Simulation summary

| Formula | Symmetry | System | Functional | Remark | Result | observed |
|---|---|---|---|---|---|---|
| ordered GeS₀.₁₂₅Se₀.₈₇₅ | Pm, monoclinic | [010]–[100] shear strain: +2.4% | rev-vdW-DF2 | doubtful | direction-averaged hole mass m_h (harmonic mean) 0.386 m_0 | - |
| ordered Cd₀.₅Hg₀.₅I₂ | P4̄m2, tetragonal | -1.5% (001) biaxial strain | PBE+D3(BJ) | without LO-TO splitting | highest optical phonon frequency at Γ 164 cm^-1 | - |
| In6Ga2Te7S | Amm2 | -2% uniaxial strain along [100] | DFT (PBEsol) | - | average volume per atom 29.1 A^3/atom | - |
| Cd2SeSO6 | Pm | - | revPBE | doubtful: it includes the strain energy of another functional's geometry | heat of formation -0.84 eV/atom | - |
| Sn2PtS5Se | P3m1 | +1% uniaxial strain along [0001] | PET-OMat-S+D3(BJ) (machine-learned potential) | - | average volume per atom 21.3 A^3/atom | - |
| Ca₄SbNbS₈ | C2/m, monoclinic | - | r2SCAN+SOC | doubtful: it includes the strain energy of another functional's geometry | heat of formation -1.49 eV/atom | - |
| Ga₂BAsSb₂ | Imm2, orthorhombic | - | DFT (PBEsol) | - | density of states within about 0.2 eV of the Fermi energy 0.077 states/eV per atom | - |
| Cu | - | - | DFT (PBEsol) | - | bulk modulus 173 GPa | bulk modulus = 142 GPa (fcc) |
| Ta₃Mo₃Si₂C₄ | P3m1, trigonal | - | DFT (PBE) | - | density of states within about 0.4 eV of the Fermi energy 0.482 states/eV per atom | - |
| Ge₂SiN₄ | P2₁/m, monoclinic | - | DFT-LDA | - | theoretical lowest direct band-gap energy E_dir 3.125 eV | - |
| Sr₂HfSiO₆ | Fm3̄m, cubic | - | MACE-MPA-0 (machine-learned potential) | - | G_Hill 114.5 GPa; E_VRH 285.1 GPa; stiffness matrix element C11 326.8 GPa; stiffness matrix element C12 116.4 GPa; stiffness matrix element C44 121.1 GPa; VRH Poisson's ratio 0.245 | - |
| β-Y2Si2O7 | C2/m | +2% uniaxial strain along [001] | HSE06@PBE | - | theoretical lowest direct band-gap energy E_dir 6.700 eV | - |
| 2H-WSe₂ | P6₃/mmc, hexagonal | +1% (0001) biaxial strain | optB88-vdW | - | lowest ω_opt(Γ) (< 0 if imaginary) 23.91 cm^-1 | - |
| Lu₂FeB₂C₂ | Ibam, orthorhombic | - | DFT (PBE) | - | magnetization M 0.00 μB/atom | - |
| PdRuSi2 | Pmc21 | - | PW91 | doubtful | density of states within about 0.2 eV of the Fermi energy 0.154 states/eV per atom | - |
| EuSnNAs | P3m1, trigonal | - | DFT (PBE) | - | heat of formation 0.00 eV/atom | - |